O1 S1 Sr1 Zn1 (R3m, rhombohedral) by rev-vdW-DF2 -> mass density 4.29 g cm⁻³
ordered CuIn1.5Al0.5 (P-4m2, tetragonal) by DFT (r2SCAN) -> phonon-limited resistivity at 300 K along the most conductive direction (r2SCAN) 5.37 μΩ cm, resistivity ratio of the least conductive to the most conductive direction at the r2SCAN level 1.09, phonon-limited resistivity at 77 K from the Ziman formula (r2SCAN) 0.93 μΩ cm, r2SCAN relative temperature coefficient of the electron-phonon resistivity, d(ln ρ)/dT, at 300 K 0.358 % per K, Drude relaxation time at 300 K (r2SCAN) 14.0 fs, r2SCAN plasma frequency 7.95 eV
Al2 Mg1 P4 Si1 (Cm, monoclinic) by DFT (r2SCAN) -> B0 85 GPa
As2 Cs1 Zn2(001) (I4/mmm, tetragonal) by DFT (r2SCAN) -> surface energy per unit area 0.28 J m-2
Mn2 Pa1 (I4/mmm, tetragonal) by r²SCAN, for the best-conducting or the mean polarisation (remark: above a zero of ε1 at 0.39 eV that is too damped to count) -> energy of the first plasmon for the polarisation of highest conductivity or averaged over polarisations 14.42 eV
Ru4 Si3 Zn1 (P4/mmm, tetragonal) by DFT (r2SCAN) -> modulus of elasticity in shear 121 GPa, E 314 GPa
n = 3 Ruddlesden-Popper Ca4Ti3O10 by DD-r²SCANH -> calculated band gap Eg 4.61 eV
Ga4Bi3Sb (I-42m), (001) surface by DFT (r2SCAN) -> surface energy per unit area 0.56 J m-2